First-principles data

According to r2SCAN, cubic SrCaSn₂O₆ in Fm3̄m (P = 7.5 GPa) (remark: doubtful) has a direction-averaged hole mass mh (harmonic mean) of 1.005 m_e.

At the r2SCAN level, monoclinic HfTiPt₂S₈ in C2/m shows an average Pt-site bond length (6 nearest neighbors) of 2.412 Å.

According to GW (G0W0 from PBE), α-Ga₂O₃ in R3̄c (+3% equibiaxial strain in (0001)) has a calculated VBM–CBM gap of 3.77 eV. When unstrained Ga2O3 (α, corundum, R-3c) is measured, the band gap is 5.1 eV.

According to GFN1-xTB (tight binding), rhombohedral Ga₅P₃As₂ in R3m ([11̄00] axis strained by -4.5%, remaining dimensions unchanged) has a strain energy per atom of 18.24 meV/atom and a uniaxial stress σ (positive in tension) of -5.864 GPa.

At the MACE-MPA-0 (machine-learned potential) level, trigonal TiMo₄Cr₃N₈ in P3m1 shows an atomic volume of 9.4 Å³/atom.

At the PBE+D3 level, tetragonal LiCuBr₂ in P4̄m2 (+1.5% equibiaxial strain in (001)) (remark: doubtful: it relaxed to a cell whose proportions differ from the given one's by over 8%) shows an atomic volume of 21.9 Å³/atom.

According to PBE, GeGa2Te4 in I-4m2 has a DOS within ~0.2 eV of EF of 0.541 states/eV per atom.

At the PBEsol level, orthorhombic Ba₂TiSnO₆ in Pmm2 shows an atomic volume of 13.7 Å³/atom.

According to PET-OMat-S (machine-learned potential), orthorhombic TaTiSi₂ in Pmmm has an atomic volume of 15.3 Å³/atom.

At the PBEsol level, monoclinic Y₃Sc₂In₃N₈ in Cm (+3% equibiaxial strain in (010)) shows an atomic volume of 13.5 Å³/atom.

At the r2SCAN level, cubic GeHfO₃ in Pm3̄m shows a calculated Eg (direct) of 2.137 eV.

At the PBEsol level, Ba2Mn2Sb2O in P63/mmc (+2% biaxial strain in the (0001) plane, other dimensions held) shows a magnetic moment of 1.38 μ_B/atom.